Calculated properties

Calculations on the (100) surface of Sr5S4Se [C2/m] (6.1 Å film) with DFT-HSE06 yield an average nearest-neighbor distance ⟨dNN⟩ of 2.758 angstrom, an extent of the slab's atomic coordinates along the surface normal of 4.542 angstrom and a shortest interatomic distance of 2.712 angstrom.

Calculations on a (100)-oriented Ag1 Cu1 S1 surface [Pnma] (11.9 Å thick film) with DFT-r2SCAN yield an average nearest-neighbor distance ⟨dNN⟩ of 2.325 angstrom, an extent of the slab's atomic coordinates along the surface normal of 11.05 angstrom and a shortest interatomic distance of 2.234 angstrom.

With DFT-r2SCAN, we obtain for a (111)-oriented Ni3 Sb1 surface [Pm-3m] (8.5 Å thick film) an average nearest-neighbor distance ⟨dNN⟩ of 2.537 angstrom, an extent of the slab's atomic coordinates along the surface normal of 6.813 angstrom and a shortest interatomic distance of 2.518 angstrom.

Calculations on the (110) surface of TaNi2Al3 [P4/mmm] (4.0 Å film) with DFT-r2SCAN yield an average nearest-neighbor distance ⟨dNN⟩ of 2.465 angstrom, an extent of the slab's atomic coordinates along the surface normal of 2.234 angstrom and a shortest interatomic distance of 2.414 angstrom.

With DFT-PBEsol, we obtain for a (001) thin film of ordered Cd0.5Hg0.5Te (about 12 Å thick, orientation given in the ordered crystal's axes, with selenium in place of the outermost tellurium) an average nearest-neighbor distance ⟨dNN⟩ of 2.705 angstrom, a thickness excluding van der Waals radii of 9.545 angstrom and a minimum distance d_min from a substitution site to any atom in the rest of the slab of 2.635 angstrom.

With DFT-r2SCAN, we obtain for the (100) surface of Ni2AuIn2 [P4/mbm] (13.7 Å film) an average nearest-neighbor distance ⟨dNN⟩ of 2.572 angstrom, an extent of the slab's atomic coordinates along the surface normal of 12.45 angstrom and a shortest interatomic distance of 2.424 angstrom.

With HSE06+D3, we obtain for a 2D form of Bi2 I2 S1 Se1 [Pm] (2-layer) an average nearest-neighbor distance ⟨dNN⟩ of 2.874 angstrom, a thickness excluding van der Waals radii of 10.95 angstrom and a mean layer spacing of 7.025 angstrom.

Calculations on a (101) thin film of Hf3 Si2 (~8 Å thick, outermost Hf replaced by Ta) with DFT-PBEsol yield an average nearest-neighbor distance ⟨dNN⟩ of 2.583 angstrom, a thickness excluding van der Waals radii of 7.171 angstrom and a minimum distance d_min from a substitution site to any atom in the rest of the slab of 2.511 angstrom.

With DFT-PBEsol, we obtain for a (100)-oriented Ge4 Mn1 Se5 surface [I4] (8.7 Å thick film) an average nearest-neighbor distance ⟨dNN⟩ of 2.580 angstrom, an extent of the slab's atomic coordinates along the surface normal of 7.785 angstrom and a shortest interatomic distance of 2.552 angstrom.

Calculations on the (010) surface of CuSbS [Pnma] (7.9 Å film) with DFT-r2SCAN yield an average nearest-neighbor distance ⟨dNN⟩ of 2.306 angstrom, an extent of the slab's atomic coordinates along the surface normal of 6.644 angstrom and a shortest interatomic distance of 2.205 angstrom.

With DFT-r2SCAN, we obtain for the (100) surface of Rb3NiO2 [P42/mnm] (12.5 Å film) an average nearest-neighbor distance ⟨dNN⟩ of 2.202 angstrom, an extent of the slab's atomic coordinates along the surface normal of 10.09 angstrom and a shortest interatomic distance of 1.706 angstrom.

With DFT-r2SCAN, we obtain for a (10-10)-oriented Ba2 Mg6 Sn3 surface [P-62m] (7.6 Å thick film) an average nearest-neighbor distance ⟨dNN⟩ of 3.018 angstrom, an extent of the slab's atomic coordinates along the surface normal of 5.701 angstrom and a shortest interatomic distance of 2.861 angstrom.

With DFT-HSE06, we obtain for the (11-20) surface of FrPbCO3F [P-6m2] (13.5 Å film) an average nearest-neighbor distance ⟨dNN⟩ of 1.880 angstrom, an extent of the slab's atomic coordinates along the surface normal of 13.46 angstrom and a shortest interatomic distance of 1.251 angstrom.

Calculations on a (100)-oriented Fe3 N2 surface [Pnma] (5.7 Å thick film) with DFT-PBEsol (remark: doubtful) yield an average nearest-neighbor distance ⟨dNN⟩ of 1.855 angstrom, an extent of the slab's atomic coordinates along the surface normal of 4.838 angstrom and a shortest interatomic distance of 1.789 angstrom.

With DFT-r2SCAN, we obtain for a (100)-oriented In1 Sn1 Sr2 surface [P2_1/m] (12.5 Å thick film) an average nearest-neighbor distance ⟨dNN⟩ of 3.175 angstrom, an extent of the slab's atomic coordinates along the surface normal of 10.54 angstrom and a shortest interatomic distance of 2.916 angstrom.

Calculations on a (010)-oriented N4 Ru1 Ti1 Zr2 surface [P2_1/m] (6.4 Å thick film) with DFT-r2SCAN yield an average nearest-neighbor distance ⟨dNN⟩ of 2.008 angstrom, an extent of the slab's atomic coordinates along the surface normal of 5.200 angstrom and a shortest interatomic distance of 1.923 angstrom.